Computed values

[GGA-PBEsol] B at the Σ5 (310)[001] symmetric tilt grain boundary in bcc W, one solute atom per 0.79 nm² (remark: the same calculation in r2SCAN missed its lab check): E_seg,min (from a bulk W interstitial site, negative if bound) = -4.24 eV